[PET-MAD-S 1.6 (machine-learned potential)] Y3PdCu2 (space group P4/mmm): B_0 = 75 GPa
[DFT-r2SCAN] InAlPSb (space group P21/m): density of states N(E) averaged over approximately E_F ± 0.2 eV = 0.291 states/eV per atom